DFT results

slab model of the tetragonal HfO2 (001) surface (P42/nmc, free-standing, 8 cation layers), indexing cell: 3.6 × 3.6 × 5.2 Å, adsorbates: none by one-shot HSE06 on r²SCAN+rVV10 orbitals and geometries (remark: this method missed its lab check; the k-mesh can miss a band edge) → ionisation potential from the bulk valence band maximum averaged over the two faces 9.07 eV
M-phase (P21/c) Hf0.5Zr0.5O2 (111) film with 5 layers of metal ions and vacuum on both sides, interleaved Hf and Zr planes, each face modified by 2 replacement(s) of one O with 2 F per 49 Å² cell by one-shot HSE06 on r²SCAN+rVV10 orbitals and geometries (remark: this method missed its lab check; the k-mesh can miss a band edge) → bulk-based ionization potential (IP) of the surface with higher E_vac 9.25 eV, ionization energy (IE) from the bulk VBM to the lower of the two faces' vacuum levels 9.19 eV
polar o-phase (Pca21) ZrO2 (111) film with 5 layers of metal ions and vacuum on both sides, P along [001], double-sided H2O adsorption (2 per face) with 1 H⁺ removed at P+ and re-adsorbed at P−, all per 46 Å² cell by one-shot HSE06 on r²SCAN+rVV10 orbitals and geometries (remark: not checked against measurements; sensitive to the arrangement of H; the k-mesh can miss a band edge) → ionisation energy EI on the P+ side 6.93 eV, ionization energy of the negative polar surface 7.40 eV, Eea (positively polarised face) 1.33 eV, χ (P⁻ surface) 1.80 eV, theoretical electronic band gap (counting any surface states) 5.60 eV